DFT results

Y3Ni7Zn2 intermetallic (R-3m, no. 166) by DFT (r2SCAN) => product of resistivity and electron mean free path along the least favourable axis 29.2 ×10⁻¹⁶ Ω m²
lanthanum copper tin nitride (LaCu2SnN) (Cmcm, no. 63) by DFT (r2SCAN) => magnitude of the Cu quadrupole coupling constant 30.0 MHz, highest Cu NQR frequency 16.6 MHz, principal EFG component V_zz at the Sn site -21.2 ×10²¹ V/m², (V_xx − V_yy)/V_zz at the Sn site 0.06, principal EFG component V_zz at the N site 4.51 ×10²¹ V/m², (V_xx − V_yy)/V_zz at the N site 0.27
lithium osmium oxide (Li3OsO4) (P2/c, no. 13) by DFT (r2SCAN) => density-of-states mass of conduction electrons 14 m_0, effective density of states in the conduction band at 300 K 1.3e+21 cm⁻³, CB1–CB2 separation within the CBM spin channel 0.00 eV, effective mass of a hole (m*_h) 11 m_0, m*_DOS,h 13 m_0, N_v at 300 K 1.1e+21 cm⁻³
Ga3Bi2 intermetallic (R-3c, no. 167) by r2SCAN+rVV10 => number of electrons in occupied 4s states per Ga atom 1.4, barycentre of the filled part of the Ga 4s band referenced to the Fermi energy -5.43 eV, number of electrons in occupied 4p states per Ga atom 1.7, number of electrons in occupied 6s states per Bi atom 1.7, barycentre of the filled part of the Bi 6s band referenced to the Fermi energy -10.94 eV, number of electrons in occupied 6p states per Bi atom 3.0